With ωB97M-V//ωB97X-D3(BJ), we obtain for the gas-phase ion-pair formation e⁻ + Mo(OH)2 → Mo(OH)⁺ + OH⁻ + e⁻ (remark: not checked against measurements) a 0 K thermochemical limit for the reaction of 9.96 eV.

Calculations on the gas-phase ion-pair formation e⁻ + InH(NEtMe) → InH⁻ + NEtMe⁺ (rearranged) + e⁻ with r2SCAN-D4//ωB97X-D3(BJ) (remark: not checked against measurements) yield a 0 K thermochemical limit for the reaction of 6.01 eV.

With r2SCAN-D4//ωB97X-D3(BJ), we obtain for the gas-phase dissociative electron attachment e⁻ + TiCl3(OH) → TiCl3⁻ + OH (remark: not checked against measurements) a 0 K thermochemical limit for the reaction of 2.74 eV.

Calculations on dissociative electron capture by gaseous ZrF₃Cl to give ZrF₂Cl + F⁻ with PBE0-D3(BJ)//ωB97X-D3(BJ) (remark: not checked against measurements) yield a 0 K thermochemical limit for the reaction of 3.28 eV.

Calculations on the BCl₂⁺ + SiH₃O⁻ channel in the electron-impact ion-pair dissociation of gas-phase BCl₂(OSiH₃) with ωB97M-V//ωB97X-D3(BJ) (remark: not checked against measurements) yield a 0 K thermochemical limit for the reaction of 10.49 eV.

Calculations on the gas-phase ion-pair formation e⁻ + AlMe2(SiMe3) → AlMe(SiMe3)⁺ + CH3⁻ + e⁻ with ωB97M-V//ωB97X-D3(BJ) (remark: not checked against measurements) yield a 0 K thermochemical limit for the reaction of 8.96 eV.

With PBE0-D3(BJ)//ωB97X-D3(BJ), we obtain for the gas-phase dissociative ionization e⁻ + Al(allyl)2 → Al(allyl) + allyl⁺ + 2 e⁻ (remark: not checked against measurements) a 0 K thermochemical limit for the reaction of 9.43 eV.

Calculations on the gas-phase dissociative ionization e⁻ + i-C3F7CN → CF3CFCN⁺ + CF3 + 2 e⁻ (parent molecule: heptafluoroisobutyronitrile) with r2SCAN-D4//ωB97X-D3(BJ) yield a 0 K thermochemical limit for the reaction of 13.28 eV.

With PBE0-D3(BJ)//ωB97X-D3(BJ), we obtain for dissociative electron attachment to gas-phase CF₃CF=CH₂ forming CF₃CFCH⁻ + H (parent molecule: 2,3,3,3-tetrafluoropropene) (remark: not checked against measurements) a 0 K thermochemical limit for the reaction of 2.66 eV.

With B2GP-PLYP-D3(BJ)//ωB97X-D3(BJ), we obtain for the gas-phase ion-pair formation e⁻ + SiF4(NMe3) → SiF3(NMe3)⁺ + F⁻ + e⁻ (remark: not checked against measurements) a 0 K thermochemical limit for the reaction of 8.18 eV.

Calculations on the reaction InH₂Cl(g) + e⁻ → InH₂⁻(g) + Cl(g) with PBE0-D3(BJ)//ωB97X-D3(BJ) (remark: not checked against measurements) yield a 0 K thermochemical limit for the reaction of 2.83 eV.

With r2SCAN-D4//ωB97X-D3(BJ), we obtain for the gas-phase dissociative electron attachment e⁻ + GaF3(NHMe2) → GaF3⁻ + HNMe2 (remark: not checked against measurements) a 0 K thermochemical limit for the reaction of -0.07 eV.

Calculations on the gas-phase ion-pair formation e⁻ + Rh(MeCp)(C4H6) → Rh(C4H6)⁺ + MeCp⁻ + e⁻ (ligand: butadiene) with PBE0-D3(BJ)//ωB97X-D3(BJ) (remark: not checked against measurements) yield a 0 K thermochemical limit for the reaction of 8.93 eV.

Calculations on dissociative electron capture by gaseous OBr₂ to give BrO + Br⁻ with ωB97M-V//ωB97X-D3(BJ) (remark: not checked against measurements) yield a 0 K thermochemical limit for the reaction of -2.00 eV.

Calculations on the gas-phase dissociative electron attachment e⁻ + InMe(NMe2) → InMe⁻ + NMe2 with B2GP-PLYP-D3(BJ)//ωB97X-D3(BJ) (remark: not checked against measurements) yield a 0 K thermochemical limit for the reaction of 0.96 eV.

With ωB97M-V//ωB97X-D3(BJ), we obtain for the reaction CFBrI₂(g) + e⁻ → CFBrI⁻(g) + I(g) (remark: not checked against measurements) a 0 K thermochemical limit for the reaction of -0.62 eV.

With ωB97M-V//ωB97X-D3(BJ), we obtain for the gas-phase dissociative electron attachment e⁻ + AlCl(NMe3) → Al(NMe3) + Cl⁻ (remark: not checked against measurements) a 0 K thermochemical limit for the reaction of 1.74 eV.

With CCSD(T)//ωB97X-D3(BJ), we obtain for the gas-phase electron-impact dissociative ionization SiH₂(OH)₂ + e⁻ → H⁺ + SiH(OH)₂ + 2e⁻ (remark: not checked against measurements) a 0 K thermochemical limit for the reaction of 17.65 eV.

Calculations on the gas-phase electron-impact dissociative ionization GaH₂(NH₂) + e⁻ → H⁺ + GaH(NH₂) + 2e⁻ with CCSD(T)//ωB97X-D3(BJ) (remark: not checked against measurements) yield a 0 K thermochemical limit for the reaction of 17.11 eV.

With ωB97M-V//ωB97X-D3(BJ), we obtain for the gas-phase dissociative ionization e⁻ + Ru(Me-amd)2(CO) → Ru(Me-amd)(CO) + Me-amd⁺ (rearranged) + 2 e⁻ (Me-amd: N,N'-dimethylacetamidinato) (remark: not checked against measurements) a 0 K thermochemical limit for the reaction of 11.71 eV.

With r2SCAN-D4//ωB97X-D3(BJ), we obtain for the gas-phase dissociative ionization e⁻ + InMe(vinyl) → In(vinyl)⁺ + CH3 + 2 e⁻ (remark: not checked against measurements) a 0 K thermochemical limit for the reaction of 8.39 eV.

With ωB97M-V//ωB97X-D3(BJ), we obtain for the FeCl₂(CO)₃⁻ + CO⁺ ion-pair channel of gas-phase FeCl₂(CO)₄ under electron impact (remark: not checked against measurements) a 0 K thermochemical limit for the reaction of 12.28 eV.

Calculations on the gas-phase dissociative ionization e⁻ + InMe2(NH2) → InMe(NH2) + CH3⁺ + 2 e⁻ with ωB97M-V//ωB97X-D3(BJ) (remark: not checked against measurements) yield a 0 K thermochemical limit for the reaction of 12.51 eV.

With ωB97M-V//ωB97X-D3(BJ), we obtain for the gas-phase dissociative ionization e⁻ + Pt(CO)2(SMe2) → Pt(CO)2⁺ + Me2S + 2 e⁻ (remark: not checked against measurements; far from the other functionals) a 0 K thermochemical limit for the reaction of 9.44 eV.